First-principles data

Compound  Symmetry  Theory  Remark  ΔH_mix relative to AuCuSn2 (R3) and PdCuSn2 (R3) [meV/atom]
rhombohedral Pd2AuCu3Sn6  R3, No. 146  DFT-PBEsol  doubtful  -11.20